First-principles data

reaction Ru(MeCp)2(g) + 5/2 (CH3)3CNH2(g) → Ru(s) + 39/4 C2H4(g) + 5/2 HCN(g) / ωB97M(2) with measured sublimation enthalpies (remark: the same calculation in ωB97M-V missed its lab check) / enthalpy of reaction at 298 K 11.17 eV